| Compound | Space group | Case | Functional | Remark | Result |
|---|---|---|---|---|---|
| isolated Pb adatom on Cu(111) | - | - | transition-state theory on RPBE with r2SCAN+rVV10's prefactor | the same calculation in r2SCAN+rVV10 missed its lab check on barriers; only a scale, as the barrier is under 3 kT | adatom hop rate per path along the easy diffusion direction at 25 °C 1.8e+11 s⁻¹; adatom hop rate per path along the easy diffusion direction at 100 °C 2.4e+11 s⁻¹; adatom hop rate per path along the easy diffusion direction at 250 °C 3.3e+11 s⁻¹; adatom hop rate per path along the easy diffusion direction at 400 °C 4e+11 s⁻¹ |
| InAlP2:C (space group P-4m2) with C substituting 1.56% of P, [C_P] = 3.4×10²⁰ cm⁻³ | - | ordered alloy, periodic array of neutral dopants, at the undoped r2SCAN lattice, no spin-orbit coupling | LAK on r2SCAN geometries | not checked against measurements | Fermi velocity relative to that of the undoped band, corrected for supercell zone folding 0.98; unfolded spectral weight at the Fermi level 96 %; projection of the band onto C atoms at the Fermi surface 2.0 %; pre-doping band weight on the replaced atom at EF 1.2 % |
| decomposition of adsorbed Mo(NH3)(PF3)2 to adsorbed Mo(PF3)2 and NH3 over the Mo/N-terminated (001) surface of β-Mo2N | - | - | RPBE//rev-vdW-DF2 | this method puts whole depositions too far uphill; the program warned about an electronic state | ΔE_rxn (species adsorbed separately) -0.08 eV |
| the aqueous cleavage of the Ge-Si bond of GeH2(SiH3)-SiH3 (a cluster model of SiGe) by water | - | 2 further explicit waters, in pure water, an alternative to the lowest path found, direct path with no adduct | PBE0-D3(BJ)/SMD//B3LYP-D4 | this method missed its lab check; ωB97M-V's barriers for Ge and SiGe are far above those from measured etch rates | activation free energy at 25 °C (largest rise from the reactants or any earlier minimum) 207.5 kJ/mol |
| one Si atom on free-standing pristine graphene | - | where it lands | rev-vdW-DF2 on r2SCAN+rVV10 geometries | - | total magnetic moment μ_tot (spin contribution) 2 μ_B |
| BaTiO3-based perovskite alloy with 2 Ca on the Ba sublattice and 2 Zr on the Ti sublattice per 8 formula units | - | one quasi-random cell, stress-free, space group Cm, pseudocubic axes a ≤ b ≤ c, single domain at 0 K and fixed strain | DFT-PBEsol | the same calculation in r2SCAN+rVV10 missed its lab check; functionals disagree over twofold along one direction; the cell is polar, so this may be a frozen ferroelectric's response; its symmetry isn't settled | lowest eigenvalue of ε(0) 23.7; intermediate principal static dielectric constant 64.3; largest principal zero-frequency dielectric constant 68.1 |
| monoclinic zirconia | P21/c | Hf_Zr-Si_Zr pair, charge -1, spin 1/2, about C1 symmetry, nucleus: O with 3 Zr at 2.08 to 2.18 Å, 2.69 Å from the atom with the most spin | DD-PBE0 on HSE06 geometries | - | ¹⁷O isotropic hyperfine coupling constant -24.7 MHz; anisotropic ¹⁷O hyperfine coupling constant b (A∥ = a + 2b) -3.46 MHz; nuclear quadrupole coupling constant of ¹⁷O 0.87 MHz; N↑ − N↓ in the atom's Voronoi cell 0.038 electrons |
| glassy WO3 | - | one H2 molecule, at one cell's lowest site, centred 2.74 Å from the nearest atom of the undisturbed glass, closest contact H to O 2.68 Å | PBE0-D3(BJ) on r2SCAN+rVV10 geometries | not checked against measurements; a learned potential made the glass; its cells are open ones, with large voids | incorporation energy relative to the isolated gas species (negative if bound) -0.19 eV |
| α-cristobalite SiO2(101) with 4.9 single silanols per nm² | - | reaction Zr-O-H* + Sn(NMe2)4 → Zr-O-Sn(NMe2)3* + HNMe2 (next cycle's ligand exchange; following O-H* + ZrCl4 → O-ZrCl3* + HCl and then O-ZrCl3* + H2O → O-ZrCl2(OH)* + HCl and then O-ZrCl2(OH)* + H2O → O-ZrCl(OH)2* + HCl and then O-ZrCl(OH)2* + H2O → O-Zr(OH)3* + HCl; the grafted Zr is bonded to one O and one OH of the surface), 1.63 nm² cell | r2SCAN+rVV10 | not checked against measurements | reactant adsorption energy (negative if bound) -1.69 eV; ΔE_rxn (separated reactants → separated products) -1.20 eV; reaction energy ΔE at the best site sampled, with reactants and products at infinite separation -1.38 eV; pre-desorption reaction energy E_rxn (vs. separated reactants) -2.40 eV; energy of desorption of the volatile reaction product 1.20 eV |
| H_ad on acac/Ru(10-15) with an acac areal density of 2.4 nm⁻² | - | 1.69 nm² cell, acac: acetylacetonate | rev-vdW-DF2 | this method missed its lab check on clean surfaces; the clean surface's cell may differ in width | weakening of adsorption relative to the clean surface (positive if weaker) 0.10 eV |
| amorphous ternary oxide containing indium and zinc in a mole ratio of 1 to 2 | - | mean spectrum of 8 random O atoms, defect-free, quenched sample 5, 1 eV broadening, energy scale calibrated to ZnO's measured peak | r2SCAN with half a core hole | not checked against measurements; a learned potential made the glass | oxygen K-edge photoabsorption cross section at peak 1 of 2 0.88 Mb; σ_peak (O K-edge, 2nd of 2 peaks) 0.93 Mb |
| bare Ni(111) | - | surface Ni atom (bonded to 9 Ni, and to N of the adsorbate; 0.1 Å above the adsorbate-free surface's top heavy atom) beside the adsorbed product of the step NH3 → NH2* + H* (NH3 dissociates at a bond to H), coverage 1.20 per nm² | r2SCAN ΔSCF on r2SCAN+rVV10 geometries | its calibration, in a metal, may not carry over; the product may have lower forms; about the mean of a spin-split line | Ni 2p3/2 core-level binding energy (CLBE, Fermi-level reference, aligned to one measured peak) 852.33 eV |
| reactant complex of the gas-phase ligand exchange CuI + Al(N(CH3)2)3 → Cu(N(CH3)2) + Al(N(CH3)2)2I | - | singlet | PBE0-D3(BJ)//ωB97X-D3(BJ) | not checked against measurements | 298 K enthalpy referenced to the isolated reactants -156.9 kJ/mol |
| cubic boron arsenide (BAs) | F-43m | Au substituting for B at the B core of a 90° Shockley partial, Burgers vector 1/6⟨112⟩, line along ⟨110⟩, glide plane (111), core structure: glide set, with the double-period reconstruction, one defect per 13.5 Å of line | DFT-r2SCAN | this method missed its lab check in Si | dislocation binding energy of the defect with charge +1, positive if attractive 2.47 eV; dislocation binding energy of the defect with charge 0, positive if attractive 2.21 eV |
| amorphous ternary oxide containing indium and gallium in a mole ratio of 1 to 1 | - | O atom (neighbours Ga at 1.92 Å (which has 5 O), Ga at 2.05 Å (4 O), In at 2.19 Å (6 O), In at 2.21 Å (4 O); 2.43 Å from the defect) at an O vacancy holding one H (charge +1; as H on metal; the missing O was bonded to 1 In and 2 Ga; nearest metals Ga at 1.6 Å, In at 2.1 Å, Ga at 2.1 Å, In at 3.5 Å and Ga at 3.7 Å) | DFT-r2SCAN | not checked against measurements; a learned potential made the glass; without the cell's charged background, about 0.2 eV higher per unit of positive charge; with the core hole its sign may differ | initial-state oxygen 1s core-electron binding energy minus its mean value in the film without defects 0.54 eV; O 1s binding energy shift without final-state effects, relative to the same atom in the absence of the defect 0.74 eV |
| reaction CO* → C* + O* on Si-terminated NbSi2(10-12) precovered with 13.7 Si per nm² | - | 1.53 nm² cell | optB88-vdW//rev-vdW-DF2 | not checked against measurements; the surface itself rearranges; the layer has a lower arrangement that the search missed | ΔE_rxn (species adsorbed separately) -1.32 eV |
| sapphire (alumina) | - | Se_O, in its lowest form at each charge | DFT-HSE06 | not checked against measurements | lowest eigenvalue of the elastic dipole tensor in charge state 0 (positive for lattice expansion) 20.4 eV; intermediate principal elastic dipole component, charge 0 (sign convention: positive = expansive) 28.9 eV; maximum eigenvalue of the elastic dipole tensor Pij for q = 0 (positive = expansive) 39.1 eV |
| amorphous In-Zn oxide (In:Zn = 1:3) | - | O atom (of those within 4 Å) whose 1s level changes most at an O vacancy holding one H (charge -1; with two electrons trapped on metals) | r2SCAN ΔSCF | not checked against measurements; a learned potential made the glass; most sites may ionize in a larger cell; some sites aren't minima in HSE06; some sites include a lasting rearrangement of the glass; most sites are probably less stable than at charge +1 | 1σ scatter in ΔEB(O 1s) over 27 sites 0.56 eV |
| intermediate in the aqueous cleavage of the Si-H bond of Si(SiH3)3-H (a cluster model of silicon) by HF | - | 6 further explicit waters, etchant at 1 mol/L, associative path; at this point: adduct | ωB97M-V/SMD//B3LYP-D4 | - | Wiberg bond index (WBI) for the Si-H bond to the departing group 0.90; partial charge on the central Si from IAO population analysis 0.34 e; IAO atomic charge on the departing H atom -0.15 e; WBI of the newly formed Si–F bond 0.26 |
| amorphous ternary oxide containing indium and zinc in a mole ratio of 1 to 5 | - | O atom (bonded to 2 In and 2 Zn; 3.71 Å from the defect) at an O vacancy holding one H (charge +1; as H on metal; the missing O was bonded to 2 In and 2 Zn; nearest metals Zn at 2.0 Å, In at 2.2 Å, Zn at 2.3 Å, In at 2.4 Å and In at 2.8 Å) | LAK on r2SCAN geometries | such values missed their lab check; a learned potential made the glass | oxygen-17 quadrupolar coupling C_Q -2.65 MHz |
| tetragonal Ti2CN | I41/amd | vacancy-assisted diffusion of substitutional Os on Ti sites, an ordered alloy | PBEsol on r2SCAN geometries | not checked against measurements | vacancy–solute binding energy, positive for attraction 0.43 eV |
| product complex of the gas-phase silylation Co(EtCp)2 + SiH4 → Co(EtCp)(SiH3) + EtCpH | - | doublet; EtCpH: 1-ethylcyclopentadiene | ωB97X-D3(BJ) | - | length of the Co–C bond that is cleaved in the reaction 1.99 Å; MBO(Co–C) for the bond broken during the reaction 1.28; length of the H–Si bond that is cleaved in the reaction 2.61 Å; MBO(H–Si) for the bond broken during the reaction 0.02; distance between the Co and Si atoms that become bonded in the reaction 2.25 Å; Mayer bond order of the Co–Si bond formed in the reaction 0.82 |
| HfO2 | Pca21 | Mg on Hf's site next to Mg on Hf's site, charge -1, spin 1/2, about C1 symmetry, nucleus: Hf with 7 O at 2.04 to 2.50 Å, 3.25 Å from the atom with the most spin | DFT-HSE06 | this charge is never the stable one; the electron may be partly the host's own; the isotropic part lacks core polarization | smallest-magnitude principal value of the ¹⁷⁷Hf hyperfine tensor -1.66 MHz; ¹⁷⁷Hf principal hyperfine coupling constant (middle by magnitude) -1.86 MHz; ¹⁷⁷Hf A-tensor eigenvalue of largest magnitude 4.75 MHz |
| gaseous Mo(EtCp)(CO) | - | name: carbonyl(ethylcyclopentadienyl)molybdenum | binary-encounter-Bethe (BEB) theory on G0W0 levels//ωB97X-D3(BJ) | not checked against measurements | Maxwell-averaged electron ionisation rate coefficient ⟨σv⟩ at Te = 2 eV 2.7e-15 m³/s; Maxwell-averaged electron ionisation rate coefficient ⟨σv⟩ at Te = 3 eV 1.3e-14 m³/s; Maxwell-averaged electron ionisation rate coefficient ⟨σv⟩ at Te = 5 eV 5.8e-14 m³/s; Maxwell-averaged electron ionisation rate coefficient ⟨σv⟩ at Te = 10 eV 2.4e-13 m³/s |